Al1 Ga2 Pt4 Sr1 [R3̄m, No. 166], Ca_Sr, 1 in 4 by PBEsol => substitutional energy -0.01 eV
Ag3 Cu2 [P4mm, No. 99], Pd_Cu (site 4 of 4), 1 in 16 by r²SCAN+SOC (remark: doubtful: it includes the strain energy of another functional's geometry) => substitutional energy -0.52 eV
B2 ruthenium monosilicide, Fe_Si, 1 in 16 by r2SCAN (remark: doubtful) => substitutional energy 0.69 eV
BaSi₂ (barium disilicide) [P6/mmm, No. 191], Zn_Si, 1 in 24 by LDA (remark: doubtful: it includes the strain energy of another functional's geometry) => substitutional energy -0.48 eV
ordered Ga₀.₈₇₅Al₀.₁₂₅As [Fmm2, No. 42], Si_Ga (site 2 of 3), 1 in 14 by HSE06 (remark: doubtful: it includes the strain energy of another functional's geometry) => substitutional energy 1.96 eV
B2 NiAl [Pm-3m], V substituting for Al, 1 in 16 by MACE-MPA-0 (machine-learned potential) => substitutional energy 1.48 eV
Ga3 Rh2 Sr2 [C2/m, No. 12], Pd_Rh, 1 in 8 by PET-OMat-S (machine-learned potential) => substitutional energy -0.23 eV
CaMnFeSi2 [I-4m2], Cr substituting for Fe, 1 in 5 by MACE-MPA-0 (machine-learned potential) => substitutional energy 0.48 eV